Simulation summary

an isolated pair of neutral Co and Ir atoms, lowest electronic state found, spin-unrestricted | scalar-relativistic r2SCAN | net number of unpaired spins at a separation of 1.5 Å: 4 | net number of unpaired spins at a separation of 1.6 Å: 4 | net number of unpaired spins at a separation of 1.8 Å: 4 | net number of unpaired spins at a separation of 2 Å: 6
Ti–Ag pair (neutral atoms, isolated), lowest electronic state found, spin-unrestricted | scalar-relativistic r2SCAN | net number of unpaired spins at a separation of 2 Å: 3 | net number of unpaired spins at a separation of 2.2 Å: 3 | net number of unpaired spins at a separation of 2.4 Å: 3
C–Lu pair (neutral atoms, isolated), lowest electronic state found, spin-unrestricted | scalar-relativistic r2SCAN | net number of unpaired spins at a separation of 1.2 Å: 1 | net number of unpaired spins at a separation of 1.3 Å: 1 | net number of unpaired spins at a separation of 1.4 Å: 1 | net number of unpaired spins at a separation of 1.5 Å: 1 | net number of unpaired spins at a separation of 1.6 Å: 1
Se–Lu pair (neutral atoms, isolated), lowest electronic state found, spin-unrestricted | scalar-relativistic r2SCAN | net number of unpaired spins at a separation of 0.35 Å: 1 | net number of unpaired spins at a separation of 0.4 Å: 1 | net number of unpaired spins at a separation of 0.45 Å: 1 | net number of unpaired spins at a separation of 0.5 Å: 1 | net number of unpaired spins at a separation of 0.6 Å: 1 | net number of unpaired spins at a separation of 0.7 Å: 1
N–Tl pair (neutral atoms, isolated), lowest electronic state found, spin-unrestricted | scalar-relativistic r2SCAN | net number of unpaired spins at a separation of 1.1 Å: 0.00 | net number of unpaired spins at a separation of 1.2 Å: 0.00 | net number of unpaired spins at a separation of 1.3 Å: 0.00 | net number of unpaired spins at a separation of 1.4 Å: 0.00 | net number of unpaired spins at a separation of 1.5 Å: 0.00 | net number of unpaired spins at a separation of 1.6 Å: 0.00
N–Ni pair (neutral atoms, isolated), lowest electronic state found, spin-unrestricted | scalar-relativistic MP2 (remark: unlike r2SCAN's) | net number of unpaired spins at a separation of 1.2 Å: 1 | net number of unpaired spins at a separation of 1.3 Å: 1 | net number of unpaired spins at a separation of 1.4 Å: 1
Zr–I pair (neutral atoms, isolated), lowest electronic state found, spin-unrestricted | scalar-relativistic LDA (remark: unlike r2SCAN's) | net number of unpaired spins at a separation of 1.6 Å: 1 | net number of unpaired spins at a separation of 2.4 Å: 1
V–Te pair (neutral atoms, isolated), lowest electronic state found, spin-unrestricted | scalar-relativistic PBE0 (remark: unlike r2SCAN's) | net number of unpaired spins at a separation of 1.4 Å: 3
Co–As pair (neutral atoms, isolated), lowest electronic state found, spin-unrestricted | scalar-relativistic LDA (remark: unlike r2SCAN's) | net number of unpaired spins at a separation of 0.4 Å: 0.00 | net number of unpaired spins at a separation of 0.45 Å: 0.00 | net number of unpaired spins at a separation of 1.2 Å: 0.00 | net number of unpaired spins at a separation of 1.6 Å: 0.00 | net number of unpaired spins at a separation of 1.8 Å: 0.00 | net number of unpaired spins at a separation of 2 Å: 2
an isolated pair of neutral Y and Bi atoms, lowest electronic state found, spin-unrestricted | scalar-relativistic ωB97M-V (remark: unlike r2SCAN's) | net number of unpaired spins at a separation of 1.6 Å: 0.00
an isolated pair of neutral Be and Hg atoms, lowest electronic state found, spin-unrestricted | scalar-relativistic Hartree-Fock (remark: unlike r2SCAN's) | net number of unpaired spins at a separation of 1.6 Å: 2
an isolated pair of neutral Ti and La atoms, lowest electronic state found, spin-unrestricted | scalar-relativistic CCSD(T) (remark: less sure, as one determinant describes the pair poorly; unlike r2SCAN's) | net number of unpaired spins at a separation of 2.2 Å: 1
Sb–Ta pair (neutral atoms, isolated), lowest electronic state found, spin-unrestricted | scalar-relativistic PBE0 (remark: unlike r2SCAN's) | net number of unpaired spins at a separation of 1.1 Å: 0.00 | net number of unpaired spins at a separation of 2 Å: 0.00
Be–Xe pair (neutral atoms, isolated), lowest electronic state found, spin-unrestricted | scalar-relativistic Hartree-Fock (remark: unlike r2SCAN's) | net number of unpaired spins at a separation of 0.4 Å: 0.00 | net number of unpaired spins at a separation of 0.45 Å: 0.00 | net number of unpaired spins at a separation of 1.2 Å: 2 | net number of unpaired spins at a separation of 1.3 Å: 2 | net number of unpaired spins at a separation of 1.4 Å: 2 | net number of unpaired spins at a separation of 1.5 Å: 2
Sr–Ru pair (neutral atoms, isolated), lowest electronic state found, spin-unrestricted | scalar-relativistic r2SCAN | net number of unpaired spins at a separation of 0.3 Å: 0.00 | net number of unpaired spins at a separation of 0.35 Å: 2 | net number of unpaired spins at a separation of 0.7 Å: 0.00 | net number of unpaired spins at a separation of 0.8 Å: 0.00 | net number of unpaired spins at a separation of 0.9 Å: 0.00 | net number of unpaired spins at a separation of 1 Å: 0.00
B–Rb pair (neutral atoms, isolated), lowest electronic state found, spin-unrestricted | scalar-relativistic r2SCAN | net number of unpaired spins at a separation of 0.4 Å: 2 | net number of unpaired spins at a separation of 0.45 Å: 2 | net number of unpaired spins at a separation of 0.5 Å: 2 | net number of unpaired spins at a separation of 0.6 Å: 2 | net number of unpaired spins at a separation of 0.7 Å: 2 | net number of unpaired spins at a separation of 0.8 Å: 2